Task: estimate the DFT-r2SCAN result for O$_{6}$ScSnTa (P4$_{2}$nm) (remark: signs depend on the cell's orientation).
Answer: SHG coefficient d$_{33}$ -2.00 pm/V and SHG coefficient d$_{31}$ -1.26 pm/V

Task: estimate the DFT-r2SCAN result for Al$_{6}$Hf$_{6}$N (Fd$\bar{3}$m).
Answer: average linear thermal expansion coefficient at 100 K 4.4 10⁻⁶/K, average linear thermal expansion coefficient at 200 K 6.9 10⁻⁶/K, average linear thermal expansion coefficient at 300 K 7.8 10⁻⁶/K, average linear thermal expansion coefficient at 400 K 8.2 10⁻⁶/K, average linear thermal expansion coefficient at 500 K 8.4 10⁻⁶/K and average linear thermal expansion coefficient at 700 K 8.5 10⁻⁶/K

Q: What does DFT-r2SCAN give for CeHf$_{3}$O$_{8}$ (P$\bar{1}$) (temp. 600 K)?
A: The frequency at 50% cumulative lattice thermal conductivity is 64 cm^-1 and the frequency at 90% cumulative lattice thermal conductivity is 371 cm^-1.

Task: estimate the DFT-r2SCAN result for BaLaNbO$_{6}$Zn (P1) (remark: signs depend on the cell's orientation).
Answer: piezoelectric stress coefficient e$_{31}$ -0.13 C m⁻², piezoelectric stress coefficient e$_{32}$ -0.61 C m⁻², piezoelectric stress coefficient e$_{33}$ -1.45 C m⁻², piezoelectric stress coefficient e$_{34}$ 0.59 C m⁻², piezoelectric stress coefficient e$_{35}$ 0.01 C m⁻² and piezoelectric stress coefficient e$_{36}$ 0.08 C m⁻²

Task: estimate the DFT-r2SCAN result for Ca$_{3}$S$_{2}$Se (P$\bar{3}$m1) (temp. 300 K).
Answer: lattice thermal conductivity κ$_{L}$ of an individual 100 nm crystallite along the a axis 7.7 W/(m K), lattice thermal conductivity along the b axis within a single 100 nm grain 7.7 W/(m K) and lattice thermal conductivity along the c axis within a single 100 nm grain 5.7 W/(m K)

Q: What does DFT-r2SCAN give for Ba2Zn2AsPO (Cm) (at 300 K)?
A: The 3rd-order/2nd-order force ratio in percent for thermal displacements with classical statistics is 23, the percentage share of four-phonon interactions in the scattering of heat-conducting phonons is 7 and the Wigner coherence term as a percentage of total κ$_{L}$ is 5.

Task: estimate the DFT-r2SCAN result for CHf$_{2}$Tl MAX phase.
Answer: electron-phonon interaction constant λ$_{el}$-ph 0.17, relative contribution of the three lowest phonon branches to λ 13 %, superconducting T$_{c}$ 0.00 K, anisotropic superconducting transition temperature 0.00 K, phonon-enhanced Sommerfeld coefficient 2.4 mJ/(K² mol of formula units) and N(E$_{F}$) for both spins 0.22 per eV per atom

Task: estimate the DFT-r2SCAN result for FGe$_{4}$Na$_{5}$O$_{16}$Pr$_{4}$ (I$\bar{4}$).
Answer: ordinary refractive index 1.777 and refractive index for polarisation parallel to the c-axis 1.803

Task: estimate the HSE06 with spin–orbit coupling result for electrons in In(TeO3)F (P21/c).
Answer: (PF/τ)_max (300 K) 9.2 ×10¹⁰ W/(m K² s), (PF/τ)_max (600 K) 21 ×10¹⁰ W/(m K² s) and (PF/τ)_max (900 K) 30 ×10¹⁰ W/(m K² s)

Q: What does r²SCAN+U and HSE06 give for MoO$_{6}$ScZr (P4$_{2}$nm)?
A: The static dielectric constant κ is 77.7.

Task: estimate the r²SCAN+rVV10 and r²SCAN result for vacancy-ordered double perovskite Cl$_{6}$Rb$_{2}$Zr (Fm$\bar{3}$m).
Answer: vibrational frequency with the highest IR intensity 315 cm^-1, maximum IR mode intensity 1096 km/mol, ΣI_IR 1510 km/mol and highest polar LO phonon frequency 355 cm^-1

Q: What does DFT-r2SCAN give for Al$_{3}$CaLaO$_{7}$ (P2$_{1}$)?
A: The Al–O nearest-neighbor distance is 1.73 Å, the Ca–O nearest-neighbor distance is 2.38 Å and the La–O nearest-neighbor distance is 2.46 Å.

Task: estimate the DFT-r2SCAN result for BLa$_{3}$O$_{3}$S$_{3}$ (P$\bar{1}$).
Answer: constant-volume specific heat capacity at 298 K 0.351 J/(g K)

Q: What does DFT-r2SCAN give for Al$_{3}$N$_{4}$Y (Cm) (remark: signs depend on the cell's orientation)?
A: The ionic Pockels coefficient r23 is -0.72 pm/V, the ionic Pockels coefficient r42 is -0.10 pm/V, the ionic Pockels coefficient r53 is -0.62 pm/V, the ionic Pockels coefficient r33 is 1.03 pm/V, the ionic Pockels coefficient r31 is -0.20 pm/V and the ionic Pockels coefficient r11 is -0.42 pm/V.

Task: estimate the r²SCAN+rVV10 result for Ga4Sb3As (I-42m) (at 300 K).
Answer: heat-carrier mean free path (median) 260 nm, κ-weighted median phonon speed 2.3 km/s and median lifetime of heat-carrying phonons 100 ps

Task: estimate the HSE06 with spin–orbit coupling result for electrons in HgCd2Te3 (Cmc21).
Answer: (PF/τ)_max (300 K) 1.0 ×10¹⁰ W/(m K² s), (PF/τ)_max (600 K) 2.7 ×10¹⁰ W/(m K² s) and (PF/τ)_max (900 K) 5.0 ×10¹⁰ W/(m K² s)